Calculated properties

When Ag_5/Si(100)-p(2×2), clean, asymmetric dimers (lowest-energy geometry found, no chemical reaction with the support) is calculated with DFT (PBEsol) (remark: the same calculation in r2SCAN+rVV10 missed its lab check; may include a change of the surface itself), the cluster binding energy per atom vs. separated adatoms on the surface (positive = bound) is 0.22 eV and the energy required to detach a single atom from the cluster onto the bare surface as an isolated adatom is 0.33 eV.